DFT results

- K2CoTlH6 (space group Fm-3m, #225): DFT (PBE) strongest infrared line 1284 cm⁻¹, strength of the strongest infrared line 40221 km/mol per formula unit, strength per volume of all the infrared lines 322.04 km/mol per Å³, share of the strongest infrared line in the strength of all 92 %, highest vibration at Γ, without the longitudinal shift 1682 cm⁻¹
- NbO2(ClO2) (space group P2_1, #4): r2SCAN+rVV10 strongest infrared line 564 cm⁻¹, strength of the strongest infrared line 2190 km/mol per formula unit, strength per volume of all the infrared lines 118.48 km/mol per Å³, share of the strongest infrared line in the strength of all 22 %, highest vibration at Γ, without the longitudinal shift 929 cm⁻¹